Simulation summary

wurtzite GaN with 4.17% Sc on the cation sublattice, stress-free, one quasi-random Ga46Sc2N48 cell, uniform polarization reversal through the layered hexagonal structure; LDA (remark: not checked against measurements); ΔEsw (switching barrier) 445.1 meV per formula unit; energy difference between the reversed and initial states at fixed dopant positions 0.0 meV per formula unit
bare Mo(110), O atom (bonded to N, and to 2 Mo of the surface) of intact adsorbed NO, coverage 0.89 per nm²; r²SCAN+rVV10; d_O-N 1.45 Å; min. O-Mo bond length (to surface) 2.05 Å; longest adsorbate–surface O–Mo bond 2.24 Å; z coordinate relative to the highest non-hydrogen atom of the slab without adsorbate 1.6 Å
the reaction NH3* + O* → NH2* + OH* on Co(0001); harmonic transition-state theory on optB88-vdW//rev-vdW-DF2 (remark: the same calculation in rev-vdW-DF2 missed its lab check on barriers; a lower minimum lies just before the saddle); common logarithm of the rate constant of the forward reaction in s⁻¹ per site, at 200 °C and unit coverages 4.1; common logarithm of the rate constant of the forward reaction in s⁻¹ per site, at 300 °C and unit coverages 5.6; common logarithm of the rate constant of the forward reaction in s⁻¹ per site, at 400 °C and unit coverages 6.7
aqueous cleavage of the Hf-O bond of Hf(OH)3-OZr(OH)3 (a cluster model of doped or mixed HfO2) by F⁻, 3 further explicit waters, etchant at 1 mol/L, a path on which the metal first binds the new group; LC-ωPBE-D3(BJ)/SMD//B3LYP-D4 (remark: this method missed its lab check; includes the metal's uptake of water; the metal may hold too few waters; forms with a further bridge, which can be much lower, were left out); complexation free energy at 25 °C (reactant complex minus separated reactants) -21.1 kJ mol⁻¹; Gibbs free energy change at 25 °C from the separated reactants to transition state 1 (Hf-F bond-forming step) -7.5 kJ mol⁻¹; ΔG(INT1) at 25 °C relative to separated reactants (scissile bond intact, incoming non-water ligand coordinated to the metal) -87.6 kJ mol⁻¹; G(TS2, 2 H transfers) − G(separated reactants) at 25 °C -50.8 kJ mol⁻¹; ΔG(IM2) relative to isolated reactants (bond unbroken, new metal-bound group other than H₂O, T = 25 °C) -88.4 kJ mol⁻¹; ΔG(separated reactants → Hf-O cleavage TS3) at 25 °C -28.7 kJ mol⁻¹
RP-phase Sr2ZrO4, (001) film at +2% biaxial strain, space group P42/ncm, the ideal Ruddlesden-Popper cell's axes a ≤ b; PBEsol on r²SCAN+rVV10 geometries (remark: this method missed its lab check); a-axis high-frequency permittivity ε∞ 4.20; ε∞ (E ∥ b) 4.20; ε∞ (E ∥ c) 4.14
a-InGaZnO4 (cooling rate 270 K/ps), O atom (bonded to 2 In, 1 Ga and 1 Zn; 3.24 Å from the defect) at an O vacancy (charge 0; the missing O was bonded to 2 In and 2 Zn; nearest metals Zn at 1.5 Å, Zn at 1.9 Å, In at 1.9 Å, In at 2.4 Å and Ga at 3.5 Å); r²SCAN (remark: such values missed their lab check; a learned potential made the glass; the sign means little, as η is near 1); nuclear quadrupole coupling constant C_Q of ¹⁷O -1.74 MHz; EFG asymmetry parameter η 0.93
hydroxylated monoclinic HfO2(-111) with 2.3 terminal OH, 2.3 bridging OH and 2.3 H2O per nm², etch step *Hf + *OH + HF(g) + NH3(g) → *Hf-F + H2O(g) + NH3(g) (HF turning OH into H2O, with NH3 as the proton's relay), 1.31 nm² cell; r²SCAN+rVV10 (remark: not checked against measurements; a higher saddle may lie on the way; the saddle covers only a later part of the step); activation energy from the initial state 0.08 eV; transition state energy with respect to the separated reactants -2.15 eV
gaseous SnH(OMe)3⁺, doublet, cation of: hydridotrimethoxotin; ωB97X-D3(BJ); stockholder (Hirshfeld) charge on Sn 0.84 e; Hirshfeld atomic charge of the terminal H on the Sn centre 0.01 e; lowest Hirshfeld charge on a single methoxo ligand -0.10 e; highest Hirshfeld charge on a methoxy ligand 0.35 e; Hirshfeld spin on Sn 0.01; Hirshfeld spin density on the terminal H of the central Sn atom 0.00
SiC (space group P63mc), substitutional Ge on the C site at the (4,1) stacking fault on the (0001) plane, 4H polytype, Zhdanov numbers counted towards the Si face, charge 0; r²SCAN (VASP); Bader charge on Ge at the site closest to the fault plane -1.9 e; minimum Ge–Si separation for the site nearest the fault plane 2.159 Å; off-center displacement of Ge at the site closest to the fault plane 0.01 Å; Bader charge on Ge in the bulk-like region far from the fault -1.9 e; distance from Ge to its nearest Si neighbor in the bulk-like region far from the fault 2.159 Å; off-site shift Δr(Ge) at a site remote from the fault 0.00 Å
Br-adsorbed γ-TiAl(110), Al-terminated, 1.37 nm² cell; RPBE//rev-vdW-DF2 (remark: not checked against measurements; the surface itself rearranges; at best metastable in rev-vdW-DF2; may be far too high, as forms that rebuild the surface were set aside); mean energy of formation per adsorbate from Br2(g) at 9.5 per nm² -1.36 eV
interstitial Ru in organosilicate glass (SiCOH), CH3/Si = 1/3, mean over cells' lowest sites; r²SCAN (remark: not checked against measurements; the glass is a bond-switching model); charge-state transition level (2+/+) referenced to the VBM 1.14 eV; charge-state transition level (+/0) referenced to the VBM 2.51 eV; charge-state transition level (0/-) referenced to the VBM 4.97 eV
RuH on the (0001) surface of ruthenium; rev-vdW-DF2; sum of net atomic Bader charges over the adsorbate -0.15 e; Δφ on adsorption at 1.02 nm² per adsorbate -0.37 eV; highest harmonic vibrational frequency of the adsorbate 1404 cm⁻¹